Simulation summary

the reaction Ni(CH2CHCH2)Cp(g) + 7/2 AlH3(N(CH3)3)(g) → NiAl3(s) + 1/2 AlCp(g) + 1/2 CpH(g) + 7/2 N(CH3)3(g) + C2H4(g) + 7/2 H2(g) + CH4(g) / r2SCAN+rVV10//rev-vdW-DF2 (remark: this method missed its lab check, putting depositions too far uphill) / ΔE_elec of reaction -2.55 eV / reaction free energy at 200 °C with each gas at 1 bar -5.80 eV / reaction free energy at 300 °C with each gas at 1 bar -6.47 eV / reaction free energy at 400 °C with each gas at 1 bar -7.15 eV
reaction Sc(Me-amd)Cp2(g) + Al(N(CH3)2)3(g) → ScAl(s) + 15/2 C2H2(g) + 5 HCN(g) + 17/2 H2(g), Me-amd: N,N'-dimethylacetamidinate / RPBE//rev-vdW-DF2 (remark: this method missed its lab check, putting depositions too far uphill) / ΔE_elec of reaction 27.62 eV / reaction free energy at 200 °C with each gas at 1 bar 11.44 eV / reaction free energy at 300 °C with each gas at 1 bar 8.66 eV / reaction free energy at 400 °C with each gas at 1 bar 5.85 eV
reaction HfCl4(g) + 5/2 Si2Cl6(g) + 3/2 H2(g) → HfSi(s) + 4 SiCl4(g) + 3 HCl(g) / rev-vdW-DF2 (remark: this method missed its lab check, putting depositions too far uphill) / ΔE_elec of reaction 2.97 eV / reaction free energy at 200 °C with each gas at 1 bar 1.87 eV / reaction free energy at 300 °C with each gas at 1 bar 1.65 eV / reaction free energy at 400 °C with each gas at 1 bar 1.45 eV
reaction Rh(EtCp)(CO)2(g) + 0.1786 CH3CH2OH(g) → Rh(s) + 5/7 cyclo[C(CHCH3)CHCHCHCH](g) + 2.179 CH2CO(g) / optB88-vdW//rev-vdW-DF2 (remark: this method missed its lab check, putting depositions too far uphill) / ΔE_elec of reaction 2.76 eV / reaction free energy at 200 °C with each gas at 1 bar 1.18 eV / reaction free energy at 300 °C with each gas at 1 bar 0.90 eV / reaction free energy at 400 °C with each gas at 1 bar 0.62 eV
net deposition reaction MoO2Cl2(g) + 5/2 SiH4(g) = MoSi2(s) + 1/2 SiCl4(g) + 3 H2(g) + 2 H2O(g) / r2SCAN+rVV10//rev-vdW-DF2 (remark: this method missed its lab check, putting depositions too far uphill) / ΔE_elec of reaction -3.18 eV / reaction free energy at 200 °C with each gas at 1 bar -3.82 eV / reaction free energy at 300 °C with each gas at 1 bar -4.00 eV / reaction free energy at 400 °C with each gas at 1 bar -4.18 eV
reaction Ni(Me-amd)2(g) + 2/5 (CH3)3CNH2(g) → Ni(s) + 16/5 CH3NHCHCH2(g) + 3/5 N2(g), Me-amd: N,N'-dimethylacetamidinate / rev-vdW-DF2 (remark: this method missed its lab check, putting depositions too far uphill) / ΔE_elec of reaction 1.07 eV / reaction free energy at 200 °C with each gas at 1 bar -0.81 eV / reaction free energy at 300 °C with each gas at 1 bar -1.18 eV / reaction free energy at 400 °C with each gas at 1 bar -1.55 eV
the reaction WO2Cl2(g) + 3/11 chd(g) → W(s) + 3/11 CO2(g) + 15/11 CO(g) + 2 HCl(g) + 1/11 H2O(g), chd: 1,3-cyclohexadiene / rev-vdW-DF2 (remark: this method missed its lab check, putting depositions too far uphill) / ΔE_elec of reaction 3.29 eV / reaction free energy at 200 °C with each gas at 1 bar 1.42 eV / reaction free energy at 300 °C with each gas at 1 bar 1.08 eV / reaction free energy at 400 °C with each gas at 1 bar 0.74 eV
reaction Ir(cod)Cp(g) + 69/2 O3(g) → Ir(s) + 13 CO2(g) + 69/2 O2(g) + 17/2 H2O(g), cod: 1,5-cyclooctadiene / rev-vdW-DF2 (remark: this method missed its lab check, putting depositions too far uphill) / ΔE_elec of reaction -117.51 eV / reaction free energy at 200 °C with each gas at 1 bar -131.35 eV / reaction free energy at 300 °C with each gas at 1 bar -134.37 eV / reaction free energy at 400 °C with each gas at 1 bar -137.30 eV